Computed values

compound, space group, system, method, density of states within about 0.4 eV of the Fermi level [states/eV per atom]
Sc₄Au₂TlCd, P4/mmm, 2 + 2 superlattice, r²SCAN+SOC, 0.759